DFT results

formula; case; theory; remark; result
a-In–Ga–Zn–O with cation ratio In:Ga:Zn = 1:4:1; "O atom (bonded to 1 In and 2 Ga; 2.76 Å from the defect) at an O vacancy holding one H (charge +1; as H on metal; the missing O was bonded to 1 In, 1 Ga and 2 Zn; nearest metals Zn at 1.9 Å, Zn at 1.9 Å, In at 2.2 Å, Ga at 2.5 Å and Ga at 3.6 Å)"; r²SCAN; "such values missed their lab check; a learned potential made the glass"; "¹⁷O quadrupolar coupling constant C_Q 5.66 MHz; EFG asymmetry parameter η 0.30"
amorphous oxide of Ga and Zn in the atomic ratio 1:5; "O atom (bonded to 4 Zn; 3.31 Å from the defect) at an O vacancy (charge +2; the missing O was bonded to 4 Zn; nearest metals Zn at 2.0 Å, Zn at 2.2 Å, Zn at 2.6 Å, Zn at 2.9 Å and Zn at 3.3 Å)"; HSE06 on r2SCAN geometries; "such values missed their lab check; a learned potential made the glass"; ¹⁷O quadrupolar coupling constant C_Q 3.83 MHz
InGaZnO4 (amorphous, low density, 5.24 g/cm³); "O atom (bonded to 1 In, 1 Ga and 1 Zn; 2.86 Å from the defect) at an O vacancy with one H 4.2 Å away (charge -1; as H on metal; the missing O was bonded to 2 In and 1 Zn; the metals nearest to the vacant site are In at 1.6 Å, In at 1.8 Å, Zn at 2.2 Å, Zn at 2.6 Å and In at 3.4 Å)"; HSE06 on r2SCAN geometries; "such values missed their lab check; a learned potential made the glass; metals trap two of the electrons, and in HSE06 such forms are almost never as stable as charge +1"; ¹⁷O quadrupolar coupling constant C_Q 5.10 MHz
amorphous In-Zn oxide (In:Zn = 5:1); "O atom (bonded to 3 In and 1 Zn; 3.03 Å from the defect) at an O vacancy holding two H (charge 0; as two H on metals; the missing O was bonded to 3 In; nearest metals In at 1.8 Å, In at 2.3 Å, In at 2.4 Å, In at 3.1 Å and In at 3.3 Å)"; HSE06 on r2SCAN geometries; "such values missed their lab check; a learned potential made the glass"; ¹⁷O quadrupolar coupling constant C_Q 2.06 MHz
amorphous oxide of In and Ga in the atomic ratio 3:1; O atom (bonded to 2 In and 2 Ga at 1.93 to 2.27 Å), defect-free, quenched sample 8; r2SCAN with semicore states; "such values missed their lab check; a learned potential made the glass"; ¹⁷O quadrupolar coupling constant C_Q 1.03 MHz
a-In–Ga–Zn–O with cation ratio In:Ga:Zn = 1:3:6; "O atom (bonded to 4 Zn; 2.71 Å from the defect) at an O vacancy holding one H (charge +1; as H on metal; the missing O was bonded to 1 Ga and 3 Zn; nearest metals Zn at 1.8 Å, Zn at 1.8 Å, Zn at 2.7 Å, Zn at 2.9 Å and Ga at 2.9 Å)"; r²SCAN; "such values missed their lab check; a learned potential made the glass; includes a lasting rearrangement of the glass; the sign means little, as η is near 1"; "¹⁷O quadrupolar coupling constant C_Q 2.60 MHz; EFG asymmetry parameter η 0.91"
a-In–Ga–Zn–O with cation ratio In:Ga:Zn = 2:1:2; "O atom (bonded to 2 In and 1 Ga; 3.61 Å from the defect) at an O vacancy with one H 2.2 Å away (charge -1; as H on metal; the missing O was bonded to 2 In and 1 Zn; the metals nearest to the vacant site are Zn at 1.7 Å, In at 2.0 Å, In at 2.4 Å, Zn at 2.9 Å and Ga at 3.5 Å)"; LAK on r2SCAN geometries; "such values missed their lab check; a learned potential made the glass; metals trap two of the electrons, and in HSE06 such forms are almost never as stable as charge +1"; ¹⁷O quadrupolar coupling constant C_Q 4.30 MHz
amorphous In-Ga-Zn oxide (In:Ga:Zn = 10:1:1); O atom (bonded to 4 In at 2.12 to 2.24 Å) (the lower in coupling of 2 such), defect-free, quenched sample 5; r2SCAN with semicore states; "such values missed their lab check; a learned potential made the glass"; ¹⁷O quadrupolar coupling constant C_Q -1.48 MHz